Calculated properties

NbCsRb2O4 (space group No. 121), +4.5% shear strain between [001] and [100] by evGW0@r2SCAN -> computed min. direct gap 5.469 eV